DFT results

crystal	space group	system	theory	remark	ΔHf [eV atom⁻¹]
MgAl2Se2S2	P-4	2 + 2 superlattice	GGA-PBEsol	-	-1.07
tetragonal VCoGe2	P4/nmm	-	PET-OMat-S (machine-learned potential)	-	-0.17
hexagonal Fr2ZnCdAs2	P-6m2	1 + 1 superlattice	r2SCAN+SOC	-	-0.48
orthorhombic InNbO4	P2_12_12	-	RPA@r2SCAN	-	-2.35
SnGeO4	I-4m2	-	HSE	-	-1.57
HfZrNi2Au2Si4	P-4m2	2 + 2 superlattice	r²SCAN	-	-0.49
tetragonal Ba2ScBiN6	P4/mmm	1 + 1 superlattice	r2SCAN+SOC	-	0.42
monoclinic NbMo5	C2/m	-	GGA-PBEsol	-	-0.06
hexagonal Mn6CoNi	P-6m2	2 + 2 superlattice	MACE-MPA-0 (machine-learned potential)	-	-0.02
PtPdNiGa	Pmmm	-	LDA	doubtful: it includes the strain energy of another functional's geometry	-0.42
W2HfVS8	Pmm2	1 + 1 superlattice	LDA	doubtful: it includes the strain energy of another functional's geometry	-1.07
Pt2Mo-type VNi2	-	-	mBEEF	-	-0.26
orthorhombic Ti2Pb	Cmcm	-	rev-vdW-DF2	doubtful: it includes the strain energy of another functional's geometry	-0.07
AuCu2	Cmcm	-	r²SCAN	-	-0.05
orthorhombic Mg3ZnSe2S2	Cmm2	1 + 1 superlattice	vdW-DF2	-	-1.41
monoclinic Al2SeSBr2	Pm	-	PBEsol+D3	doubtful: it includes the strain energy of another functional's geometry	-1.14